{"formula": "CuF", "sg": "P3121", "xc": "r2SCAN", "ρ [g/cm^3]": 5.64, "energy of cohesion [eV per atom]": 3.52}
{"formula": "Ag3Pt5", "sg": "R-3m", "xc": "BEEF-vdW", "ρ [g/cm^3]": 16.18, "density of states at the Fermi energy [per eV per atom]": 0.90}
{"formula": "rock-salt CrN", "sg": "Fm-3m", "expt.": "density = 6.1 g/cm³ (NaCl type, X-ray density, X-ray powder diffraction), cohesive energy = 5.15 eV per atom (rock-salt)", "xc": "r2SCAN+rVV10", "ρ [g/cm^3]": 6.21, "decomposition energy (negative if stable) [meV per atom]": -326, "energy of cohesion [eV per atom]": 5.20}
{"formula": "CsZn4Ga3Al2Te3Se9", "sg": "P1", "xc": "r2SCAN+rVV10", "ρ [g/cm^3]": 5.01, "decomposition energy (negative if stable) [meV per atom]": 10, "energy of cohesion [eV per atom]": 3.38}
{"formula": "RuTi3O8", "sg": "Immm", "xc": "r2SCAN", "ρ [g/cm^3]": 4.91, "decomposition energy (negative if stable) [meV per atom]": 46, "energy of cohesion [eV per atom]": 6.34, "density of states at the Fermi energy [per eV per atom]": 0.05}
{"formula": "Ta2Te2O11", "sg": "C2/c", "xc": "r2SCAN", "ρ [g/cm^3]": 7.47, "decomposition energy (negative if stable) [meV per atom]": 3, "energy of cohesion [eV per atom]": 5.38}
{"formula": "YScO2(O2)", "sg": "Cm", "xc": "r2SCAN", "ρ [g/cm^3]": 4.67, "decomposition energy (negative if stable) [meV per atom]": 77, "energy of cohesion [eV per atom]": 6.39}
{"formula": "Ti3C2Sb", "sg": "P-3m1", "xc": "r2SCAN", "ρ [g/cm^3]": 5.96, "decomposition energy (negative if stable) [meV per atom]": 23, "energy of cohesion [eV per atom]": 6.13, "density of states at the Fermi energy [per eV per atom]": 0.65}
{"formula": "MgSe", "sg": "Pm-3n", "expt.": "MgSe (phase not stated): cohesive energy = 662 kJ/mol (heats of formation); MgSe (rock salt, Fm-3m): density = 4.21 g/cm³", "xc": "r2SCAN", "ρ [g/cm^3]": 2.66, "decomposition energy (negative if stable) [meV per atom]": 106, "energy of cohesion [eV per atom]": 3.49}
{"formula": "Ir8Ge7B", "sg": "Pm", "xc": "r2SCAN", "ρ [g/cm^3]": 14.34, "decomposition energy (negative if stable) [meV per atom]": 97, "energy of cohesion [eV per atom]": 5.88, "density of states at the Fermi energy [per eV per atom]": 0.28}
{"formula": "Ir4Ge3B", "sg": "Pm", "xc": "r2SCAN", "ρ [g/cm^3]": 14.47, "decomposition energy (negative if stable) [meV per atom]": 116, "energy of cohesion [eV per atom]": 6.00, "density of states at the Fermi energy [per eV per atom]": 0.27}
{"formula": "Li12Mg5Zn4S15", "sg": "Imm2", "xc": "r2SCAN", "ρ [g/cm^3]": 2.39, "decomposition energy (negative if stable) [meV per atom]": 23, "energy of cohesion [eV per atom]": 3.57}
{"formula": "Ga2Hf3B4", "sg": "P-6m2", "xc": "r2SCAN", "ρ [g/cm^3]": 10.06, "decomposition energy (negative if stable) [meV per atom]": 106, "energy of cohesion [eV per atom]": 6.28, "density of states at the Fermi energy [per eV per atom]": 0.34}
{"formula": "Ta7Sn3O20", "sg": "Cc", "xc": "r2SCAN", "ρ [g/cm^3]": 8.21, "energy of cohesion [eV per atom]": 6.79, "density of states at the Fermi energy [per eV per atom]": 0.174}
{"formula": "Zr3SnN", "sg": "Cmcm", "xc": "r2SCAN", "ρ [g/cm^3]": 7.35, "decomposition energy (negative if stable) [meV per atom]": -8, "energy of cohesion [eV per atom]": 6.17, "density of states at the Fermi energy [per eV per atom]": 0.39}
{"formula": "TcHg7Mg7LiSe8S8", "sg": "Pm", "xc": "r2SCAN+rVV10", "ρ [g/cm^3]": 5.30, "decomposition energy (negative if stable) [meV per atom]": 161, "energy of cohesion [eV per atom]": 3.08}
{"formula": "Au2Rh3Zr", "sg": "P-3m1", "xc": "r2SCAN", "ρ [g/cm^3]": 13.74, "decomposition energy (negative if stable) [meV per atom]": 21, "energy of cohesion [eV per atom]": 5.28, "density of states at the Fermi energy [per eV per atom]": 0.61}
{"formula": "Pr5Th3N8", "sg": "R-3m", "xc": "r2SCAN", "ρ [g/cm^3]": 8.94, "decomposition energy (negative if stable) [meV per atom]": 2, "density of states at the Fermi energy [per eV per atom]": 0.27}
{"formula": "TiNbO3", "sg": "R-3", "xc": "r2SCAN", "ρ [g/cm^3]": 5.71, "decomposition energy (negative if stable) [meV per atom]": 123, "energy of cohesion [eV per atom]": 6.72, "density of states at the Fermi energy [per eV per atom]": 0.14}
{"formula": "HfPdS2", "sg": "P2_1/m", "xc": "r2SCAN", "ρ [g/cm^3]": 7.69, "energy of cohesion [eV per atom]": 5.35}
{"formula": "Sn6Cu6Li11Na", "sg": "P3m1", "xc": "r2SCAN+rVV10", "ρ [g/cm^3]": 5.29, "energy of cohesion [eV per atom]": 2.98, "density of states at the Fermi energy [per eV per atom]": 0.267}
{"formula": "Hg3Sc2Na2", "sg": "I4/mmm", "xc": "r2SCAN+rVV10", "ρ [g/cm^3]": 7.26, "decomposition energy (negative if stable) [meV per atom]": 33, "energy of cohesion [eV per atom]": 2.19, "density of states at the Fermi energy [per eV per atom]": 0.64}
{"formula": "Ca13Li2Ge18N32", "sg": "C2", "xc": "r2SCAN", "ρ [g/cm^3]": 4.47, "decomposition energy (negative if stable) [meV per atom]": 99, "energy of cohesion [eV per atom]": 4.53}
{"formula": "Ag24CO32As6S", "sg": "R3", "xc": "HSE06", "ρ [g/cm^3]": 6.41, "decomposition energy (negative if stable) [meV per atom]": 30}